Calculated properties

Al<sub>2</sub>TiCl<sub>8</sub> (No. 15)
functional: r2SCAN + SOC
orbital moments (spins along [0.20 0 1], Ti): -0.029 μB

amorphous Co70Hf16B14
functional: r2SCAN
remark: a learned potential made the glass; the density missed its lab check
mean coordination by solid-angle shells: 12.025
mean bond length by solid-angle shells: 2.533 Å

CaSnO3 (R-3), N on O's site, in the growth that favours it most
functional: r2SCAN with HSE06 band edges
formation energy with Fermi level in mid gap: 3.32 eV

Ba<sub>2</sub>ZnMoO<sub>6</sub> (No. 225), La<sub>Ba</sub>, at the allowed chemical potentials that minimize its formation energy
functional: r2SCAN with HSE06 band edges
remark: further charges may be stable
formation energy with Fermi level in mid gap: -0.85 eV

HfAu<sub>4</sub> (No. 87)
functional: r2SCAN
field gradient Vzz (Au): -4.54 ×10²¹ V/m²
field gradient's asymmetry (Au): 0.49

YCo<sub>2</sub>Ge<sub>2</sub> (No. 139)
functional: r2SCAN + SOC
orbital moments (spins along [1 −1 0], Co): 0.058 μB
orbital moments (spins along [110], Co): 0.039 μB

BaAgScS3 (Pnma), Mn on Sc's site, in the growth that favours it most
functional: r2SCAN with HSE06 band edges
formation energy with Fermi level in mid gap: 0.21 eV

monoclinic B<sub>4</sub>C(010) covered by monoclinic CuAl(10-1)
functional: r2SCAN+rVV10
remark: this method failed a lab check: work of separation
work of separation: 3.57 J/m²

MnPd<sub>12</sub>Pt<sub>3</sub> (No. 123)
functional: r2SCAN + SOC
magnetic anisotropy constant: -0.54 MJ/m³
magnetic anisotropy energy: -0.81 meV per magnetic atom

amorphous S<sub>65</sub>Sb<sub>21</sub>Te<sub>14</sub>
functional: r2SCAN
static dielectric constant: 13.285

PtTeS/Bi<sub>2</sub>Te<sub>2</sub>Se heterobilayer
functional: r2SCAN+rVV10 with HSE06 band edges
electron barrier from the lower sheet into the upper: 0.095 eV

PtAs2 (Pa-3)
functional: GW (G0W0 from r2SCAN)
theoretical least direct gap: 1.24 eV
theoretical band gap with spin-orbit coupling: 0.50 eV
theoretical least direct gap with spin-orbit coupling: 1.17 eV
measured: band gap 0.55 eV